Calculated properties

[RPBE//rev-vdW-DF2] reaction H2O* + I* → HI* + OH* on the Mo(321) surface: barrier height from the separately adsorbed reactants = 1.11 eV
[RPBE//rev-vdW-DF2] reaction CH3* + O* → CH2* + OH* on the Ru(0001) surface: barrier height from the separately adsorbed reactants = 1.52 eV
[rev-vdW-DF2] reaction Rh(CH2CHCH2)(CO)2* + H* → Rh(CO)2* + CH3CHCH2* on the Rh(111) surface (remark: this method missed its lab check; DFT didn't follow the whole path): barrier height from the separately adsorbed reactants = 1.15 eV